Calculated properties

Calculations on AlGeNi (F-43m, No. 216) (external pressure of 4 GPa) with PBEsol yield a lowest optical phonon frequency at Γ (imaginary shown as negative) of 225.3 cm⁻¹.
Calculations on Cd4SnTe5 (Immm, No. 71) (keeping the Pb4SnTe5 lattice) with PET-OMAD-S (machine-learned potential) yield a lowest optical phonon frequency at Γ (imaginary shown as negative) of -50.46 cm⁻¹.
With HSE06, we obtain for CoCuW (Imm2, No. 44) a lowest optical phonon frequency at Γ (imaginary shown as negative) of 134.3 cm⁻¹.
With MACE-MPA-0 (machine-learned potential), we obtain for V2Nb5 (R-3m) a lowest optical phonon frequency at Γ (imaginary shown as negative) of 107.4 cm⁻¹.
With SevenNet-0 (machine-learned potential), we obtain for Al3Bi3Cd2Se3Zn (Cm, No. 8) a lowest optical phonon frequency at Γ (imaginary shown as negative) of 35.89 cm⁻¹.
With HISS, we obtain for NbO4Y (P2/c, No. 13) (under uniaxial strain of +1.2% in the [100] direction) a lowest optical phonon frequency at Γ (imaginary shown as negative) of 146.4 cm⁻¹.
With r²SCAN+D3(BJ), we obtain for GaSCl (P21/m) a lowest optical phonon frequency at Γ (imaginary shown as negative) of 71.45 cm⁻¹.
With MEAM (force field), we obtain for L12 Cu3Pt (under uniaxial strain of +2% in the [110] direction) a lowest optical phonon frequency at Γ (imaginary shown as negative) of 101.8 cm⁻¹.
Calculations on CaCl4In2 (C2/m, No. 12) with r²SCAN+rVV10 yield a lowest optical phonon frequency at Γ (imaginary shown as negative) of 25.47 cm⁻¹.
With rVV10, we obtain for GeSe2 (R-3m) (on the lattice of PtSe2) a lowest optical phonon frequency at Γ (imaginary shown as negative) of 92.07 cm⁻¹.
With r²SCAN, we obtain for hexagonal Mn3Sn (P63/mmc) a lowest optical phonon frequency at Γ (imaginary shown as negative) of 100.3 cm⁻¹.
With PET-OMat-S+D3(BJ) (machine-learned potential), we obtain for RbSe2Ta (P-6m2, No. 187) a lowest optical phonon frequency at Γ (imaginary shown as negative) of 77.10 cm⁻¹.